orthorhombic CaYCu4 (Imm2, no. 44) by DFT (r2SCAN) => mass per unit volume 5.91 g/cm³, decomposition energy ΔEd (compound minus competing phases) 22 meV/atom, atomisation energy per atom 3.79 eV/atom, Fermi-level density of states 0.52 per eV per atom
trigonal Lu2O2Se (P-3m1, no. 164) by DFT (r2SCAN) => mass per unit volume 9.37 g/cm³, decomposition energy ΔEd (compound minus competing phases) -75 meV/atom
CeBe4N4 (I4/m) by DFT (PBE) => bulk modulus B 198 GPa
orthorhombic RbInH2 (Cmcm, no. 63), gap: HSE06, wavelength: 589, thickness: 500 by an independent-particle absorption spectrum (r2SCAN, shifted to HSE06's gap) => computed blueshift of the optical absorption onset from the electronic band gap 0.04 eV, polarization-dependent absorption edge shift 2.23 eV, maximum theoretical power conversion efficiency (PCE) of a solar absorber layer 500 nm thick 30.8 %, index of refraction at 589 nm 2.54, 589 nm birefringence 1.486
monoclinic CoICl (Cc, no. 9) by a study of an altermagnet's splitting in HSE06 (with r2SCAN+U's k-mesh correction) => mean altermagnetic spin-splitting energy calculated with the HSE06 hybrid functional 0.076 eV
cubic LiCdBi (F-43m, no. 216) by r2SCAN+rVV10 => magnetic moment per atom 0.00 μB/atom
tetragonal EuTcO3 (I4/mcm, no. 140) by DFT (r2SCAN) (remark: the magnetic order is undecided) => magnetic moment per atom 0.00 μB/atom
trigonal NaFePdF6 (P312, no. 149), transition: Néel by r2SCAN+U fit to orders, Monte Carlo => Néel temperature from energy mapping 13 K
monoclinic SrCrTeO6 (Cc, no. 9) by r2SCAN+U => maximum local moment m_max 1.68 μ_B, magnetization 0.00 T, magnetic energy difference ΔE = E_other − EFM (lowest-energy other order) -2 meV per magnetic atom
MnBr (C2/m) by r2SCAN+U+rVV10 => magnetic moment per atom 0.00 μB/atom
BaMn3O4 (Cm) by r2SCAN+U => maximum local moment m_max 4.05 μ_B, magnetization 0.00 T, magnetic energy difference ΔE = E_other − EFM (lowest-energy other order) -135 meV per magnetic atom
hexagonal KCu3S3 (P-6m2, no. 187) by DFT (r2SCAN) => V/N 19.0 Å³ per atom
trigonal BC2N (P3m1, no. 156) by DFT (r2SCAN) => mass per unit volume 3.48 g/cm³, decomposition energy ΔEd (compound minus competing phases) 297 meV/atom, atomisation energy per atom 6.95 eV/atom
orthorhombic SeO2 (Ama2, no. 40), spin polarisation off by r2SCAN+rVV10 => ΔEf -0.72 eV/atom [measured: SeO2 (P42/mbc): formation enthalpy -230 kJ/mol (298 K)]
CaLaSbBr2 (P21/m) by DFT (PBE) => V/N 37.4 Å³ per atom
KFeO2 (I-4) by r2SCAN+U => mass per unit volume 3.46 g/cm³, decomposition energy ΔEd (compound minus competing phases) 139 meV/atom
RbCrCl3 (C2/c) by r2SCAN+rVV10 => mass per unit volume 3.15 g/cm³, decomposition energy ΔEd (compound minus competing phases) 16 meV/atom, atomisation energy per atom 3.54 eV/atom
cubic LiNbRhGa (F-43m, no. 216) by DFT (r2SCAN) => mass per unit volume 7.97 g/cm³, decomposition energy ΔEd (compound minus competing phases) -72 meV/atom, atomisation energy per atom 4.65 eV/atom
tetragonal Cu2GeO4 (I-42m, no. 121) by DFT (r2SCAN) => magnetic moment per atom 0.00 μB/atom
cubic Cr5VS8 (F-43m, no. 216) by DFT (r2SCAN) => ΔEf -1.04 eV/atom
rhombohedral EuCO3 (R-3c, no. 167) by r2SCAN+U, with Eu²⁺ and U = 5 eV => r2SCAN+U band gap including 4f electrons 2.95 eV
CH3NCl5 (P-3) by r2SCAN+D4 => ΔEf -0.34 eV/atom
Th7Ir3 (P63mc) by DFT (r2SCAN) => V/N 27.7 Å³ per atom
monoclinic Ra2AcBiO6 (C2/m, no. 12) by DFT (r2SCAN) => ΔEf -2.51 eV/atom
cubic ZrVF6 (Fm-3m, no. 225), transition: Néel by r2SCAN linear response => Curie-Weiss temperature from linear response -32 K
monoclinic Na2OsTaO6 (P2_1/c, no. 14) by DFT (r2SCAN) => computed direct band gap 1.06 eV
monoclinic Cs6Ti2S9 (Pm, no. 6) by r2SCAN+rVV10 => V/N 32.1 Å³ per atom
Ba2AuN (Pbcm) by hybrid DFT (HSE06) => computed band gap 0.00 eV
tetragonal BaPdF4 (I4/mcm, no. 140) by hybrid DFT (HSE06) => computed direct band gap 3.82 eV, mass per unit volume 5.05 g/cm³, decomposition energy ΔEd (compound minus competing phases) -25 meV/atom [measured: density 5.16 g/cm³ (KBrF4 type, X-ray)]
cubic Sr3BiI3 (Pm-3m, no. 221) by DFT (PBE) => magnetic moment per atom 0.00 μB/atom
CrMo2Cl9 (P1) by DFT (r2SCAN) => V/N 22.9 Å³ per atom
Mn2FeF6 (P42/mnm) by PBE+U => maximum local moment m_max 4.26 μ_B, magnetization 0.00 T, magnetic energy difference ΔE = E_other − EFM (lowest-energy other order) -18 meV per magnetic atom